Simulation summary

1. Ag3 Nb1 Se2 Te2 (space group Cmm2): r2SCAN+rVV10 elastic constant (C11) 42.9 GPa, elastic constant (C12) 21.1 GPa, elastic constant (C13) 11.8 GPa, elastic constant (C22) 41.2 GPa, elastic constant (C23) 12.0 GPa, elastic constant (C33) 47.9 GPa
2. Ba2 S4 Ti1 (space group Pnma): r2SCAN+rVV10 elastic constant (C44) 7.0 GPa, elastic constant (C55) 19.3 GPa, elastic constant (C66) 21.9 GPa
3. Ca2 In1 La1 (space group P4/mmm): r2SCAN elastic constant (C11) 57.1 GPa, elastic constant (C12) 31.4 GPa, elastic constant (C13) 12.7 GPa, elastic constant (C33) 58.1 GPa, elastic constant (C44) 25.2 GPa, elastic constant (C66) 37.3 GPa
4. B2 Ni5 Sc1 (space group Immm): r2SCAN elastic constant (C44) 64.6 GPa, elastic constant (C55) 172 GPa, elastic constant (C66) 127 GPa
5. CaMgSi2O6 (space group C2/c): r2SCAN elastic constant (C44) 64.6 GPa, elastic constant (C55) 52.3 GPa, elastic constant (C66) 61.8 GPa, elastic constant (C15) 15.8 GPa, elastic constant (C25) 5.7 GPa, elastic constant (C35) 9.2 GPa
6. C6H4Cl2 (space group P21/c): r2SCAN+rVV10 elastic constant (C46) 1.6 GPa
7. Al1 Pt6 Y2 (space group C2/m): r2SCAN elastic constant (C11) 289 GPa, elastic constant (C12) 122 GPa, elastic constant (C13) 112 GPa, elastic constant (C22) 291 GPa, elastic constant (C23) 126 GPa, elastic constant (C33) 231 GPa
8. C10H19Br2N3 (space group P21): r2SCAN+rVV10 elastic constant (C46) -0.3 GPa
9. Sc2RhCuGa4 (space group Amm2): r2SCAN elastic constant (C11) 166 GPa, elastic constant (C12) 108 GPa, elastic constant (C13) 71.4 GPa, elastic constant (C22) 198 GPa, elastic constant (C23) 70.1 GPa, elastic constant (C33) 201 GPa
10. B4 Hf1 Ni2 (space group Immm): r2SCAN elastic constant (C44) 119 GPa, elastic constant (C55) 113 GPa, elastic constant (C66) 147 GPa
11. Co1 P3 Si3 (space group P21): r2SCAN elastic constant (C46) -2.7 GPa
12. BeGeN2 (space group I-42d): r2SCAN elastic constant (C11) 337 GPa, elastic constant (C12) 141 GPa, elastic constant (C13) 141 GPa, elastic constant (C33) 361 GPa, elastic constant (C44) 207 GPa, elastic constant (C66) 204 GPa
13. Fe2 In5 Ti4 (space group P2/m): r2SCAN elastic constant (C44) 58.9 GPa, elastic constant (C55) 52.9 GPa, elastic constant (C66) 63.5 GPa, elastic constant (C15) -15.9 GPa, elastic constant (C25) 8.4 GPa, elastic constant (C35) 6.4 GPa
14. Al1 Mg1 Sc1 (space group P63/mmc): r2SCAN elastic constant (C11) 142 GPa, elastic constant (C12) 37.0 GPa, elastic constant (C13) 30.8 GPa, elastic constant (C33) 122 GPa, elastic constant (C44) 53.0 GPa
15. Ba1 Cu1 S3 Sm1 (space group Cmcm): r2SCAN elastic constant (C44) 6.5 GPa, elastic constant (C55) 34.7 GPa, elastic constant (C66) 42.8 GPa
16. HgC4N3H5Cl2 (space group P21/m): r2SCAN+rVV10 elastic constant (C44) 8.3 GPa, elastic constant (C55) 3.2 GPa, elastic constant (C66) 6.7 GPa, elastic constant (C15) 0.3 GPa, elastic constant (C25) 1.2 GPa, elastic constant (C35) -3.8 GPa
17. Ge4 Ru2 Sm3 (space group C2/m): r2SCAN elastic constant (C46) 11.8 GPa
18. C9H10NO12Pr (space group P-1): r2SCAN+rVV10 elastic constant (C11) 33.9 GPa, elastic constant (C12) 23.4 GPa, elastic constant (C13) 29.8 GPa, elastic constant (C22) 82.4 GPa, elastic constant (C23) 19.2 GPa, elastic constant (C33) 78.9 GPa
19. Zr6Co16Si7 (space group Fm-3m): r2SCAN elastic constant (C11) 370 GPa, elastic constant (C12) 106 GPa, elastic constant (C44) 111 GPa
20. Se4 Ti1 Zr2 (space group C2/m): r2SCAN elastic constant (C11) 128 GPa, elastic constant (C12) 40.7 GPa, elastic constant (C13) 50.0 GPa, elastic constant (C22) 132 GPa, elastic constant (C23) 47.1 GPa, elastic constant (C33) 121 GPa
21. Hf2 Pt1 V3 (space group R-3m): r2SCAN elastic constant (C11) 278 GPa, elastic constant (C12) 130 GPa, elastic constant (C13) 139 GPa, elastic constant (C33) 332 GPa, elastic constant (C44) 91.3 GPa, elastic constant (C14) 9.5 GPa
22. Bi2Ti4O11 (space group C2/c): r2SCAN elastic constant (C44) 83.4 GPa, elastic constant (C55) 63.7 GPa, elastic constant (C66) 59.7 GPa, elastic constant (C15) -3.8 GPa, elastic constant (C25) -16.7 GPa, elastic constant (C35) -5.5 GPa
23. Ge1 P4 Rb4 S12 (space group C2/c): r2SCAN+rVV10 elastic constant (C46) 2.1 GPa
24. Ni4 P4 Sr3 (space group Immm): r2SCAN elastic constant (C44) 57.3 GPa, elastic constant (C55) 59.5 GPa, elastic constant (C66) 50.9 GPa
25. Tb2Fe2Si2C (space group C2/m): r2SCAN elastic constant (C44) 101 GPa, elastic constant (C55) 66.0 GPa, elastic constant (C66) 76.6 GPa, elastic constant (C15) 15.7 GPa, elastic constant (C25) 3.6 GPa, elastic constant (C35) -25.3 GPa
26. Cu1 Ni2 Sc3 (space group P-3m1): r2SCAN elastic constant (C11) 171 GPa, elastic constant (C12) 80.4 GPa, elastic constant (C13) 77.4 GPa, elastic constant (C33) 173 GPa, elastic constant (C44) 43.9 GPa, elastic constant (C14) -3.1 GPa
27. Al10 Fe2 Mg1 (space group Cmcm): r2SCAN elastic constant (C11) 181 GPa, elastic constant (C12) 57.9 GPa, elastic constant (C13) 49.6 GPa, elastic constant (C22) 193 GPa, elastic constant (C23) 41.3 GPa, elastic constant (C33) 188 GPa
28. Na7Co2O6 (space group Cc): r2SCAN+U elastic constant (C44) 25.4 GPa, elastic constant (C55) 18.8 GPa, elastic constant (C66) 16.3 GPa, elastic constant (C15) -5.0 GPa, elastic constant (C25) -8.3 GPa, elastic constant (C35) -4.8 GPa
29. Ag1 O2 Pd1 (space group C2/m): r2SCAN elastic constant (C44) 36.8 GPa, elastic constant (C55) 26.8 GPa, elastic constant (C66) 22.4 GPa, elastic constant (C15) 14.4 GPa, elastic constant (C25) 0.9 GPa, elastic constant (C35) -28.6 GPa
30. Ce1 I6 Tl2 (space group R-3): r2SCAN+rVV10 elastic constant (C15) 1.6 GPa
31. Sr3Mg4Sn4 (space group Immm): r2SCAN elastic constant (C11) 82.2 GPa, elastic constant (C12) 32.3 GPa, elastic constant (C13) 13.5 GPa, elastic constant (C22) 69.5 GPa, elastic constant (C23) 16.5 GPa, elastic constant (C33) 100 GPa
32. Cu4 In1 Mg1 (space group F-43m): r2SCAN elastic constant (C11) 151 GPa, elastic constant (C12) 95.4 GPa, elastic constant (C44) 46.5 GPa